Calculated properties

1. uncovered Cu(111) compared with a SiOCH surrogate, methylated amorphous SiO2 carrying 2.8 Si-bound CH3 and 1.4 OH per nm², initial uptake of RuO4 after the inhibitor (dimethylamino)dimethyl(octyl)silane (100 Pa; a full layer wherever it stays), precursor partial pressure 10 Pa: transition-state theory on optB88-vdW//r2SCAN+rVV10 (no better than guessing on published processes) (remark: r2SCAN+rVV10 missed its lab check on sticking probabilities; first steps on ideal surfaces, not a film's selectivity; one patch of a glass that a learned potential made; the slab may have a lower form; this approach missed its lab check on selectivity; uptake on Cu(111) may be too high; uptake on SiOCH may be too low) log10(R_Cu(111)/R_SiOCH) for uptake at 150 °C 8.9